[r2SCAN+D3(BJ)] (100) tetragonal As3 B1 Ga2 surface in I-4m2, 7.5 Å thin film: electron affinity (EA) = 4.5 eV
[DFT-LDA] (010) monoclinic Mg3 S5 Se1 Zn3 surface in Cm, 17.7 Å thin film: electron affinity (EA) = 3.9 eV